Calculated properties

GaAlSb2 (P-4m2), +3% uniaxial strain along [110] by PET-OMat-S (machine-learned potential) -> cell volume per atom 30.5 Å³/atom